Calculated properties

formula; space group; case; method; remark; result; observed
YCuOSe; P4/nmm; -; HSE06 hybrid DFT; -; volume 16.4 Å³/atom; -
Ga2In2AlN5; R-3m; -; DFT (PBEsol); without LO-TO splitting; highest zone-center phonon frequency 658 cm-1; -
AgTlS; P6̄m2, no. 187; -; HSE06 hybrid DFT; -; calculated band gap 0.44 eV; -
KGeO₆I; P312, no. 149; -1.2% [11̄00] uniaxial strain; DFT (PBEsol); -; "energy relative to the unstrained cell 0.965 meV/atom; uniaxial stress, positive in tension -1.735 GPa"; -
Sr₂Cu; I4/mcm, no. 140; -; DFT (PBEsol); -; "density of states within about 0.2 eV of the Fermi level 0.845 states/eV per atom; shear modulus (Hill average) 11.25 GPa; Young's modulus (Hill average) 28.97 GPa; elastic constant C11 44.10 GPa; elastic constant C12 12.55 GPa; elastic constant C13 13.25 GPa"; -
SnZn₃Se₂Te₂; R3m, no. 160; -; r2SCAN+rVV10; -; volume 27.6 Å³/atom; -
AgCuAl₄; P4/mcc, no. 124; in the unit cell of IrCuAl₄; DFT (PBEsol); -; calculated band gap 0.00 eV; -
Si₅GeSn₄; I4̄m2, no. 119; P = 4 GPa; DFT-LDA; without LO-TO splitting; highest zone-center phonon frequency 392 cm-1; -
PtSe; R3m, no. 160; +3% (0001) biaxial strain, out-of-plane dimension fixed; r2SCAN meta-GGA; without LO-TO splitting; highest zone-center phonon frequency 206 cm-1; -
CdSiN₂; I4̄2d, no. 122; +2.4% biaxial strain parallel to (001); SOGGA; without LO-TO splitting; highest zone-center phonon frequency 889 cm-1; -
cubic germanium(II) telluride; -; -; HSE06 hybrid DFT; -; formation energy -0.03 eV/atom; GeTe (R3m): formation enthalpy -33.5 kJ/mol, or -0.174 eV/atom
BaAuIn; P6̄m2, no. 187; -; r2SCAN meta-GGA; -; "density of states within about 0.2 eV of the Fermi level 0.601 states/eV per atom; mean Fermi velocity 5.833 10⁵ m/s; Drude plasma energy (mean over directions) 4.612 eV; Drude plasma energy (in the basal plane) 4.741 eV; Drude plasma energy (along c) 4.344 eV; resistivity times mean free path, ρλ (mean over directions) 16.16 10⁻¹⁶ Ω m²"; -
ZnCd3S4; I-42m; -; SCAN; doubtful: it includes the strain energy of another functional's geometry; formation energy -0.84 eV/atom; -
TaNO; I4₁md, no. 109; -4.5% biaxial strain parallel to (001); HSE06 hybrid DFT; -; calculated band gap 3.16 eV; unstrained TaNO (P21/c): band gap 2.4 eV
RuAuSn₄; P4/mmm, no. 123; -; DFT (PBEsol); -; "density of states within about 0.2 eV of the Fermi level 0.431 states/eV per atom; shear modulus (Hill average) 28.41 GPa; Young's modulus (Hill average) 77.51 GPa; elastic constant C11 131.6 GPa; elastic constant C12 75.72 GPa; elastic constant C13 78.13 GPa"; -
In₂SnTeO₈; Cmmm, no. 65; -; DFT (PBEsol); doubtful; static dielectric constant 13.4; -
CoNi₂Al₃; P3̄m1, no. 164; -; DFT-LDA; -; formation energy -0.67 eV/atom; -
ZrTi₂SSe₅; Cm, no. 8; -; r2SCAN+D3(BJ); doubtful: the gap is so narrow that the bands may be crossed or inverted; calculated band gap 0.03 eV; -
Ba₂ZnO₃; Immm, no. 71; -; DFT (PBEsol); -; formation energy -2.19 eV/atom; -
Mg₄Cu₃Ga; P4/mmm, no. 123; -; r2SCAN meta-GGA; -; formation energy -0.08 eV/atom; -
Cs3PS3; R3m; +0.75% uniaxial strain along [1-100]; DFT (PBEsol); -; "lowest optical phonon at the zone centre (negative if imaginary) 41.18 cm⁻¹; mean electronic relative permittivity 4.171; long-wavelength refractive index (mean over directions) 2.042"; -
MgCd₂Zn₂Se₅; I4̄m2, no. 119; -; r2SCAN meta-GGA; -; mean electron effective mass 0.13 m_e; -
AgCu₂Sn; I4̄m2, no. 119; -; OFR2; -; "density of states within about 0.2 eV of the Fermi level 0.276 states/eV per atom; mean Fermi velocity 9.489 10⁵ m/s"; -
spinel CdAl2O4; Fd-3m; +4.5% shear strain between [110] and [001]; evGW0@r2SCAN; -; calculated band gap 4.94 eV; -